Computed values

| Formula | Symmetry | Case | Method | Remark | Result |
|---|---|---|---|---|---|
| amorphous Ga2O3 | - | Ga atom (bonded to 4 O at 1.76 to 1.91 Å), defect-free, quenched sample 5 | r²SCAN | such values missed their lab check; a learned potential made the glass | ⁷¹Ga quadrupolar coupling constant C_Q -24.6 MHz; asymmetry parameter η of the electric field gradient tensor 0.60 |
| (0001)-oriented wurtzite Al0.67Sc0.33N sandwiched between bottom Pt(111) and top Au(111) in short circuit | - | 8 cation planes thick, ordered alloy with zigzag chains of the rarer cation, fcc Pt and fcc Au strained to fit the film, abrupt single-domain model, polarized away from the top interface | RPBE on r²SCAN+rVV10 geometries | the same calculation in HSE06 missed its lab check | E_C − E_F at the interface that the polarisation points away from 2.05 eV; electron Schottky barrier height with polarization pointing toward the interface 1.88 eV; Φ_p (P pointing away from the interface) 0.85 eV; hole Schottky barrier height with polarization pointing toward the interface 1.02 eV |
| α-cristobalite SiO2(101) with 4.9 F per nm², then modified (added HF: 1.2 per nm²) | - | recoil ejection of H2O from the surface, kick along the outward normal to the group H2O as a whole, which has no covalent bonds to the surface and whose O lies 0.46 Å below the highest atom, 1.63 nm² cell at 0 K | r²SCAN molecular dynamics | not checked against measurements; may be off, as the trajectory didn't conserve energy well; the threshold for a recoil of one of its atoms alone could be quite different | threshold recoil energy 0.257 eV; ratio of threshold recoil energy to frozen-atom removal energy 0.97 |
| HfO4Zr | Pc | Mn_{Hf}, polar orthorhombic phase, Hf and Zr in alternate (001) planes, charge +1, spin 2, about C1 symmetry, nucleus: Hf with 7 O at 2.02 to 2.35 Å, 3.32 Å from the atom with the most spin | PBEsol on HSE06 geometries | a state with opposed spins is lower; the ground state is unsure | integrated spin magnetization in the atom's Voronoi volume 0.003 electrons |
| fluorinated (111) face of bixbyite-structured In2O3 carrying 3.4 bridging fluorine atoms per square nanometer | - | Mo atom (in F5Mo; bonded to 5 F, and to O of the surface) of reacted MoF6 (split into F5MoO (with O from the slab, on In) and F (on In)), at a coverage of 0.56/nm² | r²SCAN ΔSCF on r²SCAN+rVV10 geometries | not checked against measurements; other products may be lower; less sure for a transition metal in a compound | ΔBE_initial(Mo 3d5/2) vs. Mo bonded to 6 F in MoF6(g) -1.76 eV |
| wurtzite AlN | - | nearest-neighbor Li_{Al}–Li_{Al} pair, charge -1, spin 1/2, about C1 symmetry, nucleus: Al with 4 N at 1.85 to 1.95 Å, 1.95 Å from the atom with the most spin | PBEsol on HSE06 geometries | the ground state is unsure | aluminum-27 nuclear quadrupole coupling eQV_zz/h 11.0 MHz; integrated spin magnetization in the atom's Voronoi volume 0.005 electrons |
| SiH3Cl* → SiH3* + Cl* elementary reaction on Si-terminated PtSi ((011) facet, axes b < a < c) with an Si precoverage of 15.8 per nm² | - | cell cross-section 1.58 nm^2 | harmonic transition-state theory on r²SCAN+rVV10//rev-vdW-DF2 | the same calculation in rev-vdW-DF2 missed its lab check on clean surfaces' barriers; the surface itself rearranges; the layer rearranges into a lower form than its reference; the search may have missed a lower arrangement of the layer | log10(k_rev/s⁻¹) at 300 °C, per site at unit coverages -2.5 |
| Pt3 cluster adsorbed on clean RuAl(110) | - | adsorption only, no surface reaction | RPBE | the same calculation in r2SCAN+rVV10 missed its lab check | energy of the non-flat (heaped or upright) geometry referenced to the flat-lying geometry 1.51 eV |
| hydroxylated, reconstructed SrO-terminated (001) surface of tetragonal SrTiO3, with OH bridging two Sr and lattice OH, after replacing 6.6 OH per nm² by F | - | reaction OH(surface) + HF(g) → F(surface) + H2O(g), 1.21 nm^2 surface supercell | RPA@PBEsol//r²SCAN+rVV10 | not checked against measurements | average reaction energy from zero to this coverage -0.60 eV |
| o-HfO2 | Pca2_1 | nearest-neighbor N_{O}–Ta_{Hf} pair, charge state +1, total spin 1/2, O site with CN = 3 (avg. O–Hf 2.10 Å), point group ≈ C1 | r²SCAN on HSE06 geometries | the electron may be partly the host's own | total hafnium spin population -0.01 electrons; total nitrogen spin population 0.81 electrons; total oxygen spin population 0.22 electrons; total tantalum spin population -0.01 electrons |
| amorphous InGaZnO_x (In/Ga/Zn molar ratio 3/2/1) | - | O atom (bonded to 2 In, 1 Ga and 1 Zn at 1.86 to 2.48 Å), no defects, quench #8 | r²SCAN | such values missed their lab check; a learned potential made the glass; the sign means little, as η is near 1 | nuclear quadrupole coupling constant C_Q of ¹⁷O 3.76 MHz; asymmetry parameter η of the electric field gradient tensor 0.97 |
| zinc blende AsGa | - | Ru_{i}, total magnetization (μB): 0 for q = +2, 1 for q = +1 | DD-r²SCAN | such values missed their lab check | E(q = +2, R_eq of q = +1) − E(q = +2, R_eq of q = +2) 0.19 eV; Huang–Rhys factor in charge state +2, starting from the geometry of charge state +1 14; effective vibrational energy ħΩ of the charge +2 state along the +2/+1 configuration coordinate 13 meV; E(q = +1, R_eq of q = +2) − E(q = +1, R_eq of q = +1) 0.17 eV; Huang–Rhys factor in charge state +1, starting from the geometry of charge state +2 13; effective vibrational energy ħΩ of the charge +1 state along the +2/+1 configuration coordinate 12 meV |
| tetragonal BaO3Ti | P4mm | Mn_{Ti} | DD-RSH-CAM | the perfect host is probably unstable at 0 K; this method missed its lab check on levels | ZPL (e⁻ capture at q = -1) 2.38 eV; Franck–Condon shift for electron capture at charge -1 1.76 eV; average phonon energy ⟨ħω⟩ for electron trapping at a defect of charge -1 79 meV; lower limit of the Huang-Rhys parameter for electron capture at q = -1 22.2; classical barrier height E_b for radiationless electron capture at defect charge -1 0.05 eV |
| Pb adatom on free-standing O-doped 1H-MoTe2 monolayer (one upper-face Te replaced by O) | - | adsorbed from above | r²SCAN+rVV10 | - | Bader effective charge of Pb, positive for electron loss 0.76 e; Hirshfeld spin moment of Pb 0.37 Bohr magnetons; net magnetic moment (spin) 2 Bohr magnetons; minimum Pb–O distance 2.28 Å; minimum Pb–Te distance 3.19 Å; minimum Pb–Mo distance 3.22 Å |
| Co on Si's site near the interface of pseudomorphic Si0.75Ge0.25 on Si(001) | - | in Si0.75Ge0.25, 2.1 Å from interface 1, bonded to 4 Si atoms | HSE | one site in one model; one charge is only metastable; a lower electronic state wasn't relaxed; not converged with the cell's size | trap energy E_T − E_v in Si0.75Ge0.25 band-edge reference, vertical transition +1 → 0 -0.02 eV; reorganization energy in the final charge state, q = +1 → 0 0.22 eV; mass-weighted structural difference between the equilibrium geometries in charge states +1 and 0 2.3 amu^½ Å |
| antipolar orthorhombic (Pbca) HfO2 with La on 6.25% of the cation sites and compensating vacancies on 1.56% of the O sites | - | clamped to the polar phase's (001) plane at -2% biaxial strain, in its own lowest orientation, one quasi-random Hf30La2O63 cell | GGA-PBEsol | not checked against measurements | energy referenced to the polar Pca21 film -36.5 meV per formula unit |
| zinc-blende AlAs | F-43m | interstitial O, neutral | PBEsol (partly with r²SCAN force constants) + T-matrix | not checked against measurements; from a small supercell, whose images affect the defect strongly; rough, as an atom is too loosely held to be harmonic | lowest resonance frequency in phonon scattering from the phase shifts, including broad resonances 0.24 THz |
| clean Mo(110) surface | - | N atom (bonded to 2 C and W) of intact adsorbed W(NtBu)2(NMe2)2, at a coverage of 0.65/nm² | r²SCAN ΔSCF on r²SCAN+rVV10 geometries | its lab check passed, but had no case like this; partly dissociated, with a bond stretched by over 18%; at best metastable, as a reacted form is lower | N 1s binding energy (referenced to the Fermi level, calibrated to one measured line) 398.08 eV |
| rutile GeO2 | P4_2/mnm | nearest-neighbor As_{Ge}–As_{Ge} pair, charge +1, spin 1/2, about C2v symmetry, nucleus: O with 3 Ge at 1.87 to 1.90 Å, 4.34 Å from the atom with the most spin, mean of 2 alike | r²SCAN on HSE06 geometries | this charge is never the stable one | ¹⁷O nuclear quadrupole coupling e²Qq/h 7.87 MHz; integrated spin magnetization in the atom's Voronoi volume 0.009 electrons |
| gaseous SiCl2(NH3) | - | name: amminedichlorosilicon | binary-encounter-Bethe (BEB) theory on G0W0 levels//ωB97X-D3(BJ) | not checked against measurements | total cross section for ionization by electron impact at 10 eV 0.342 Å²; total cross section for ionization by electron impact at 12 eV 1.09 Å²; total cross section for ionization by electron impact at 15 eV 3.23 Å²; total cross section for ionization by electron impact at 20 eV 6.50 Å²; total cross section for ionization by electron impact at 30 eV 10.8 Å²; total cross section for ionization by electron impact at 50 eV 13.9 Å² |
| transition state in the aqueous oxidation of the Ge-Ge bond of Ge(GeH3)3-GeH3 (a cluster model of germanium) by H2O2 with HCl | - | 3 further explicit waters, etchant at 1 mol/L, its parts already together, one-step oxidation; at this point: 2 Ge-O bonds form, Ge-Ge breaks and O-O breaks | B3LYP-D4/C-PCM | - | r(Ge–Ge_leaving) 2.557 Å; magnitude of the imaginary frequency ν‡ 558 cm^-1; forming Ge–O bond distance 2.641 Å; forming bond–leaving group bond angle 56 ° |
| cubic CdTe | - | Ru_{Cd}, total spin moment of 3 μB in the +1 charge state and 4 μB in the 0 charge state, with a metastable structure in the +1 charge state | r²SCAN | a lower electronic state was found; this method missed its lab check | trap level E_t − E_v (+/0) 0.16 eV; trap depth E_c − E_t (+/0) 1.02 eV |
| reaction Ni(CH2CHCH2)(Cp)* → Ni(Cp)* + CH2CHCH2* on Ni-terminated δ-Ni2Si(100) (axes b < a < c) precovered with 3.8 Cl per nm² | - | cell cross-section 1.05 nm^2 | RPBE//rev-vdW-DF2 | the barrier may be too high, as the path starts above the reactants' lowest state; the layer rearranges into a higher form than its reference, and a lower one may exist; the clean surface's value is doubtful | change in transition-state energy from the clean surface, with both energies relative to the gas 1.70 eV |
| reaction Ti(N(CH3)2)2Cl2* → Ti(CH3NCH2)(N(CH3)2)Cl2* + H* on Al-terminated Al3Ti(110) precovered with 17.1 H per nm² | - | cell cross-section 1.4 nm^2 | RPBE//rev-vdW-DF2 | the layer rearranges into a higher form than its reference, and a lower one may exist; the barrier may be far too high, as the path may not begin at the reactant's lowest pose; the search may have missed a lower arrangement of the layer; the barrier may be too low, as DFT didn't follow the whole path; the reactant is unbound in this method, so this means little | forward activation barrier from the adsorbed reactant 1.37 eV |